{"formula": "TaSn3Se8", "case": "Sb-on-Sn substitution (site 1 of 2) in a sheet, substitution level 1/6", "xc": "r²SCAN+rVV10", "remark": "doubtful: it includes the strain energy of another functional's geometry", "substitution energy [eV]": 0.24}
{"formula": "Pt2SSe3", "sg": "No. 156", "case": "Te-on-Se substitution (site 1 of 3), substitution level 1/12", "xc": "DFT-LDA", "remark": "doubtful: it includes the strain energy of another functional's geometry", "substitution energy [eV]": 0.23}
{"formula": "Nb2CP MAX phase", "case": "O-on-C substitution, substitution level 1/8", "xc": "SevenNet-l3i5 (machine-learned potential)", "substitution energy [eV]": -1.37}
{"formula": "Ti4S2Se3Te3", "sg": "P3m1", "case": "Br substituting for Te (site 3 of 3), 1 in 9", "xc": "PET-OMat-S (machine-learned potential)", "remark": "doubtful: it includes the strain energy of another functional's geometry", "substitution energy [eV]": -1.05}
{"formula": "CuPt-ordered InGaAs2", "case": "Zn-on-In substitution, substitution level 1/7", "xc": "revPBE", "remark": "doubtful: it includes the strain energy of another functional's geometry", "substitution energy [eV]": 0.66}
{"formula": "HfSnSSe3", "sg": "No. 156", "case": "Br-on-S substitution, substitution level 1/4", "xc": "r²SCAN+rVV10", "remark": "doubtful: it includes the strain energy of another functional's geometry", "substitution energy [eV]": -0.05}
{"formula": "Ge2Si", "sg": "No. 6", "case": "B-on-Si substitution (site 2 of 4), substitution level 1/8", "xc": "DFT-LDA", "remark": "doubtful: it includes the strain energy of another functional's geometry", "substitution energy [eV]": 0.71}
{"formula": "InGaTe2", "sg": "P-6m2", "case": "Cl substituting for Te (next to 3 Ga), 1 in 16", "xc": "PBE+D3", "remark": "doubtful: it includes the strain energy of another functional's geometry", "substitution energy [eV]": 0.05}
{"formula": "InGaAlN3", "sg": "No. 44", "case": "Si-on-In substitution, substitution level 1/5", "xc": "PET-OMat-S+D3(BJ) (machine-learned potential)", "substitution energy [eV]": -2.31}
{"formula": "Ti5Ge3", "sg": "No. 193", "case": "Hf-on-Ti substitution (8-fold site), substitution level 1/20", "xc": "PET-OMat-S (machine-learned potential)", "substitution energy [eV]": 0.54}
{"formula": "B11 TiAu", "sg": "No. 129", "case": "Nb-on-Ti substitution, substitution level 1/16", "xc": "r2SCAN meta-GGA", "remark": "doubtful: it includes the strain energy of another functional's geometry", "substitution energy [eV]": 0.56}
{"formula": "GaAlP2", "sg": "Pmc21", "case": "Ge substituting for P (site 1 of 2), 1 in 16", "xc": "PET-OMat-S (machine-learned potential)", "substitution energy [eV]": 1.78}
{"formula": "SnSSe", "sg": "No. 156", "case": "P-on-S substitution (site 2 of 2), substitution level 1/8", "xc": "PET-OMat-S (machine-learned potential)", "remark": "doubtful: it includes the strain energy of another functional's geometry", "substitution energy [eV]": 1.76}
{"formula": "MgZnSn2O6", "sg": "No. 146", "case": "Cu-on-Zn substitution, substitution level 1/4", "xc": "DFT (PBEsol)", "substitution energy [eV]": 2.50}
{"formula": "Ge2S3Se", "case": "Cl-on-S substitution (site 2 of 3) in a sheet, substitution level 1/18", "xc": "PET-MAD-S 1.6 (machine-learned potential)", "substitution energy [eV]": -1.05}
{"formula": "ThCr2Si2-type BaRh2As2", "case": "Si-on-As substitution, substitution level 1/10", "xc": "r2SCAN meta-GGA", "substitution energy [eV]": -0.04}